We ran r²SCAN+rVV10 on fluorinated α-Al₂O₃(0001) with 15.3×10¹⁴ bridging F/cm², after adsorbing 5.8×10¹⁴ HF/cm² (1.37 nm² cell) (remark: a rebuilt layer, which a real surface needn't reach) and found that its valence band maximum of the slab's upper half relative to vacuum is -7.80 eV and its conduction band minimum of the slab's upper half relative to vacuum is -1.21 eV.

We ran r²SCAN+rVV10 on GaN(10-10), with one F on each top Ga and one H on each top N, after adsorbing 1.0 HF per nm² (0.99 nm² cell) and found that its valence band maximum of the slab's upper half relative to vacuum is -8.13 eV and its conduction band minimum of the slab's upper half relative to vacuum is -5.20 eV.

We ran r²SCAN+rVV10 on β-Si3N4(10-10) with 4.5 NH2 and 4.5 NH per nm², after replacing 3.0 NH2 per nm² by Br (1.32 nm² cell) and found that its valence band maximum of the slab's upper half relative to vacuum is -5.72 eV and its conduction band minimum of the slab's upper half relative to vacuum is -1.46 eV.

When initially clean bixbyite Y₂O₃(111) after adsorption of 9.3 HBr/nm² (1.94 nm² cell) is calculated with HSE06//r²SCAN+rVV10 (remark: a rebuilt layer, which a real surface needn't reach), the valence band maximum of the slab's upper half relative to vacuum is -7.62 eV and the conduction band minimum of the slab's upper half relative to vacuum is -2.34 eV.